First-principles data

NaCl-type SrO
functional: DFT-PBE
Hill shear modulus: 56.26 GPa
Young's modulus (Voigt–Reuss–Hill average): 137.8 GPa
elastic stiffness coefficient c11: 160.6 GPa
elastic stiffness coefficient c12: 45.03 GPa
elastic stiffness coefficient c44: 55.26 GPa
experiment: shear modulus 59 GPa (cubic, polycrystal, 293 K), Young's modulus 146.9 GPa (240 K, Hill average of single-crystal elastic constants), C11 160.1 GPa (rock salt, single crystal), C12 43.5 GPa (cubic, single crystal, 300 K), C44 55.6 GPa (298 K)

Cu2CdSnO4 in C2/m
functional: MACE-MPA-0 (machine-learned potential)
Hill shear modulus: 30.09 GPa
Young's modulus (Voigt–Reuss–Hill average): 81.51 GPa

Ce2MnN2Cl2 in I4/mmm
functional: MACE-MPA-0 (machine-learned potential)
Hill shear modulus: 35.57 GPa
Young's modulus (Voigt–Reuss–Hill average): 89.70 GPa
elastic stiffness coefficient c11: 159.5 GPa
elastic stiffness coefficient c12: 60.06 GPa
elastic stiffness coefficient c13: 37.89 GPa
elastic stiffness coefficient c33: 57.20 GPa

Hf2TiSnO8 in P2
functional: SevenNet-0 (machine-learned potential)
Hill shear modulus: 72.82 GPa
Young's modulus (Voigt–Reuss–Hill average): 192.6 GPa
ν_VRH: 0.322
aggregate compressional wave velocity V_P: 6.068 km s⁻¹
shear sound speed (polycrystalline): 3.107 km s⁻¹
θ_D^el: 453.2 K

CuScO2 in P63/mmc, on the lattice of CuGaO2
functional: DFT-PBE
Hill shear modulus: 36.57 GPa
Young's modulus (Voigt–Reuss–Hill average): 103.9 GPa
elastic stiffness coefficient c11: 294.2 GPa
elastic stiffness coefficient c12: 133.2 GPa
elastic stiffness coefficient c13: 163.0 GPa

CoAl3 in R-3m
functional: EAM (force field)
remark: doubtful: it relaxed to a cell whose proportions differ from the given one's by over 8%
Hill shear modulus: 38.98 GPa
Young's modulus (Voigt–Reuss–Hill average): 101.5 GPa
elastic stiffness coefficient c11: 155.1 GPa
elastic stiffness coefficient c12: 67.41 GPa
elastic stiffness coefficient c13: 53.94 GPa
elastic stiffness coefficient c33: 120.8 GPa

InGaO3 in R3c
functional: DFT (LDA)
Hill shear modulus: 82.02 GPa
Young's modulus (Voigt–Reuss–Hill average): 215.5 GPa
elastic stiffness coefficient c11: 352.4 GPa
elastic stiffness coefficient c12: 173.0 GPa
elastic stiffness coefficient c13: 118.3 GPa

hcp Ni in P63/mmc
functional: PET-OMat-S (machine-learned potential)
Hill shear modulus: 77.28 GPa
Young's modulus (Voigt–Reuss–Hill average): 205.8 GPa
energy relative to fcc: 27.40 meV atom⁻¹
ν_VRH: 0.332
aggregate compressional wave velocity V_P: 5.832 km s⁻¹
shear sound speed (polycrystalline): 2.928 km s⁻¹
experiment: Ni (Fm-3m): shear modulus 76 GPa (electroformed), Young's modulus 210 GPa (approximate), longitudinal speed of sound 5608 m/s (293 K, unmagnetised, soft), transverse speed of sound 3 km/s (isotropic); Ni (fcc, Fm-3m): Poisson's ratio 0.31 (298 K)